Calculated properties

Mn2FePtNi8 (No. 8), +0.8% (100) biaxial strain by DFT-HSE06 -> theoretical bandgap energy 0.00 eV